Computed values

Nb2TiVSi4 (space group #25) (uniaxial strain ε = -1.2% along [100]) was studied in r2SCAN, where its electronic density of states near the Fermi level (within about 0.2 eV) equals 0.418 states/eV per atom.

Within PW91, Ru2Rh (space group #15) (uniaxial strain ε = -1.2% along [001]) is found to have an electronic density of states near the Fermi level (within about 0.2 eV) of 0.889 states/eV per atom.

Within r2SCAN, TiVMoN3 (space group P3m1) (at 4.5 GPa) is found to have an electronic density of states near the Fermi level (within about 0.2 eV) of 0.495 states/eV per atom.

VWN2 (space group #38) (+3% [001] uniaxial strain, lateral dimensions fixed) was studied in PBE, where its electronic density of states near the Fermi level (within about 0.2 eV) equals 0.519 states/eV per atom.

RuIrGeSi (space group P4mm) (-0.5% biaxial strain in the (001) plane) was studied in LDA, where its electronic density of states near the Fermi level (within about 0.2 eV) equals 0.445 states/eV per atom and its average v_F equals 5.308 10⁵ m/s.

Within PBEsol, CoPdSi4 (space group #123) is found to have an electronic density of states near the Fermi level (within about 0.2 eV) of 0.212 states/eV per atom.

TiN (space group P63/mmc) was studied in PBE, where its electronic density of states near the Fermi level (within about 0.2 eV) equals 0.354 states/eV per atom.

IrCu2Al (space group R3m) (at 2.5 GPa) was studied in WC, where its electronic density of states near the Fermi level (within about 0.2 eV) equals 0.446 states/eV per atom.

TiTaW2Mo4 (space group #166) (+1% biaxial strain parallel to (0001)) was studied in PBEsol, where its electronic density of states near the Fermi level (within about 0.2 eV) equals 0.621 states/eV per atom, its E_strain equals 3.414 meV per atom and its average in-plane stress (σ_xx + σ_yy)/2 (tensile > 0) equals 3.683 GPa.

Within WC, HfTa3 (space group #65) (uniaxial strain ε = +1.5% along [001]) is found to have an electronic density of states near the Fermi level (within about 0.2 eV) of 1.480 states/eV per atom.

Within r2SCAN+D4, SiC (space group #187) is found to have an electronic density of states near the Fermi level (within about 0.2 eV) of 0.258 states/eV per atom, an average v_F of 11.43 10⁵ m/s and a relative energy vs. the P63mc polymorph of 1467 meV per atom.

Pd (space group #139) was studied in AM05, where its electronic density of states near the Fermi level (within about 0.2 eV) equals 1.491 states/eV per atom and its average v_F equals 4.256 10⁵ m/s.

CsCl-type RhAl was studied in PBEsol, where its electronic density of states near the Fermi level (within about 0.2 eV) equals 0.260 states/eV per atom, its average v_F equals 5.225 10⁵ m/s, its shear modulus (VRH average) equals 99.24 GPa, its isotropic Young's modulus in the Voigt–Reuss–Hill (VRH) scheme equals 257.5 GPa, its elastic stiffness c11 equals 312.6 GPa and its elastic stiffness c12 equals 161.6 GPa.

Within rVV10, NbW5 (space group Cmmm) (at 6 GPa) is found to have an electronic density of states near the Fermi level (within about 0.2 eV) of 0.405 states/eV per atom.

Within LAK, HfMoN2 (space group #187) is found to have an electronic density of states near the Fermi level (within about 0.2 eV) of 0.411 states/eV per atom and an average v_F of 4.664 10⁵ m/s.

Within r2SCAN, ThPt2Si2 (space group #129) (-3% biaxial strain parallel to (001)) is found to have an electronic density of states near the Fermi level (within about 0.2 eV) of 0.340 states/eV per atom, an E_strain of 23.33 meV per atom and an average in-plane stress (σ_xx + σ_yy)/2 (tensile > 0) of -6.069 GPa.